Calculated properties

DFT (PBEsol) predicts that KNa₂LaI₆ (R3) (ε_biax = +0.5% in the (0001) plane) has a strain energy of 0.105 meV per atom and a half-trace of the in-plane stress tensor (compression negative) of 0.080 GPa.
DFT (PBEsol) gives CdMg₃S₂Te₂ (Pm) (+1.5% equibiaxial strain in (001), other strain components zero) a strain energy of 3.859 meV per atom and a half-trace of the in-plane stress tensor (compression negative) of 1.428 GPa.